Simulation summary

## ZrAuZn2 (F-43m, #216), cadmium-for-zinc substitution (next to 4 Au and 4 Zn), 1 in 16
DFT (r2SCAN) results
N(E) within ~0.4 eV of EF: 0.325 states/eV per atom

## NiAu2(0 0 1) surface (C2/m, #12), 13.4 Å film
DFT (PBEsol) results
net spin moment: 0.1 μB per atom